At the PBE0 level, ordered In2.5Ga0.5N2As in P31m shows a calculated band gap of 0.57 eV.